Calculated properties

| Crystal | Space group | Case | Method | Remark | Mean atomic volume [Å^3/atom] |
|---|---|---|---|---|---|
| Y1.25Sc3.75Ge3 | P63/mcm | random alloy | r2SCAN | - | 21 |
| Co2MnGe0.5Sn0.5 | Fm-3m, no. 225 | random substitutional alloy | r2SCAN | - | 12 |
| monoclinic ScZr5N4 | C2/m, no. 12 | - | r2SCAN | - | 14 |
| monoclinic Ta2PdSe4S2 | C2/m, no. 12 | - | r2SCAN+rVV10 | - | 21 |
| (CrxNb1−x)2B3 (x = 0.25) | Cmcm, no. 63 | random substitutional alloy | r2SCAN | - | 10 |
| Gd1.167Y1.833GaO6 | Cmc21, no. 36 | random substitutional alloy | r2SCAN | - | 13 |
| GexZn1−xTe (x = 0.933) | R3m, no. 160 | random substitutional alloy | r2SCAN+rVV10 | - | 27 |
| PdSe0.75S0.25 | P42/m | random alloy | r2SCAN | - | 19 |
| AgInxAl1−xO2 (x = 0.367) | R-3m, no. 166 | random substitutional alloy | r2SCAN | - | 12 |
| InxMn1−xN (x = 0.875) | P63mc, no. 186 | random substitutional alloy | r2SCAN | - | 15 |
| tetragonal Ta3B2 | P4/mbm, no. 127 | - | r2SCAN | - | 13 |
| Ag2GaBS4 | I-4 | - | r2SCAN | - | 19 |
| GexCd1−xSe (x = 0.625) | Pnma, no. 62 | random substitutional alloy | r2SCAN+rVV10 | The cell didn't keep the structure that is given, since its atoms moved up to 3.0 Å from their sites and it was strained by 4%, so its values are those of a distorted form | 25 |
| Sn0.75Pt0.25O2 | P42/mnm | random alloy | r2SCAN | - | 12 |
| ZrxHf1−xGe2 (x = 0.5) | Cmcm, no. 63 | random substitutional alloy | r2SCAN | - | 18 |
| triclinic Hg2SbF5 | P1, no. 1 | - | r2SCAN+rVV10 | - | 17 |
| CaCu0.5Au1.5Si2 | I4/mmm | random alloy | r2SCAN | - | 18 |
| Ba2MgMoO6 | Fm-3m | - | r2SCAN | - | 13 |